Simulation summary

PET-OMAD-S (machine-learned potential) gives the (10-11) surface of LaGa2Si2 [P-3m1] (13.0 Å film) an E<sub>surf</sub> of 0.78 J/m2.
r2SCAN+SOC gives the Ta<sub>8</sub>W (100) surface [I4/mmm] (19.6 Å thick layer) an E<sub>surf</sub> of 2.71 J/m2.
HSE06 hybrid DFT predicts that the Nb<sub>6</sub>WPt (100) surface [I4/mmm] (9.2 Å thick layer) (remark: doubtful: it includes the strain energy of another functional's geometry) has an E<sub>surf</sub> of 2.52 J/m2.
PET-MAD-S 1.6+D3(BJ) (machine-learned potential) predicts that the ZrSnO<sub>4</sub> (100) surface [I-4m2] (9.9 Å thick layer) has an E<sub>surf</sub> of 1.38 J/m2.
r2SCAN meta-GGA predicts that the InSnSb (11-20) surface [R3m] (6.3 Å thick layer) has an E<sub>surf</sub> of 0.31 J/m2.
rMS-RPBEl predicts that the Hf<sub>2</sub>CoN<sub>2</sub> (001) surface [I4/mmm] (5.8 Å thick layer) (remark: doubtful: it includes the strain energy of another functional's geometry) has an E<sub>surf</sub> of 1.13 J/m2.
PET-OMAD-S (machine-learned potential) predicts that the (110) surface of TiRu5Al4 [P4/mmm] (4.2 Å film) has an E<sub>surf</sub> of 2.45 J/m2.
PET-MAD-S 1.6 (machine-learned potential) predicts that the (100) surface of Ca2AlF8 [C2/m] (4.4 Å film) has an E<sub>surf</sub> of 0.81 J/m2.
HSE06 hybrid DFT predicts that the (101) surface of Ti5Ru4Pd [P4/mmm] (9.0 Å film) (remark: doubtful: it includes the strain energy of another functional's geometry) has an E<sub>surf</sub> of 2.79 J/m2.
DFT-LDA predicts that the InGa<sub>3</sub>N<sub>2</sub>As<sub>2</sub> (010) surface [Cm] (5.4 Å thick layer) (remark: doubtful: it includes the strain energy of another functional's geometry) has an E<sub>surf</sub> of 0.39 J/m2.
GGA-PBEsol gives the TaMn<sub>2</sub>B<sub>4</sub> (010) surface [Immm] (7.8 Å thick layer) an E<sub>surf</sub> of 3.86 J/m2.
r2SCAN meta-GGA gives a (100)-oriented surface of ThCr2Si2-type HoFe2Si2 (film 3.9 angstroms in thickness) (remark: doubtful: the cell isn't fully relaxed) an E<sub>surf</sub> of 1.89 J/m2.
PET-OMAD-S (machine-learned potential) gives the Mg<sub>2</sub>CdZnS<sub>4</sub> (010) surface [Cm] (6.0 Å thick layer) an E<sub>surf</sub> of 0.51 J/m2.
GGA-PBEsol predicts that the (110) surface of Ag3Zn2F8 [C2/m] (11.1 Å film) has an E<sub>surf</sub> of 0.23 J/m2.
GGA-PBEsol gives the (11-20) surface of NiAs-type TiSe [P63/mmc] (6.7 Å film) an E<sub>surf</sub> of 1.12 J/m2.
PET-MAD-S 1.6 (machine-learned potential) gives the VRh<sub>4</sub>Pt<sub>4</sub> (100) surface [I4/mmm] (8.1 Å thick layer) an E<sub>surf</sub> of 2.52 J/m2.